r2SCAN + T-matrix and Boltzmann transport predicts that In substituting for Si (InSi) in 4H-silicon carbide (polytype 4H, site Si_h, q = -1, N_def = 1E20 cm^-3, carrier scattering excluded) (remark: this method missed its lab check on dopants that give free carriers; the defect's scattering is probably a little low) has a lattice thermal conductivity perpendicular to the c axis at room temperature of 174 W/mK and a κL ∥ c at room temperature of 151 W/mK.